{"compound": "200 nm-grained copper with Σ5(310) coincidence site lattice boundaries and an addition of 0.1% zirconium", "method": "PBE activation and segregation energies in a Korhonen-type stress, solute and void model", "common logarithm of the failure time tf in hours": 6.40}
{"compound": "2 nm thick TiN with Σ5(210) grain boundaries decorated with both Ca and S", "method": "PBE with saddles", "common logarithm of the failure time tf in hours": 0.92, "solution energy of copper [eV]": 0.741, "activation energy for copper migration [eV]": 0.812, "GB energy [J/m²]": 0.436}
{"compound": "2 nm of TiN with Σ5(210) boundaries lined with Ca", "method": "PBE with saddles", "common logarithm of the failure time tf in hours": 18.8, "solution energy of copper [eV]": 2.63, "activation energy for copper migration [eV]": 0.598, "GB energy [J/m²]": 0.291}
{"compound": "4 nm thick TiN with Σ5(210) grain boundaries decorated with both Zr and Cl", "method": "PBE with saddles", "common logarithm of the failure time tf in hours": 10.9, "solution energy of copper [eV]": 1.34, "activation energy for copper migration [eV]": 1.12, "GB energy [J/m²]": 0.034}
{"compound": "barrier layer of 2 nm TiN whose Σ5(210) grain boundaries are stuffed with sulfur", "method": "PBE with saddles", "common logarithm of the failure time tf in hours": 12.1, "solution energy of copper [eV]": 1.59, "activation energy for copper migration [eV]": 1.02, "GB energy [J/m²]": -0.462}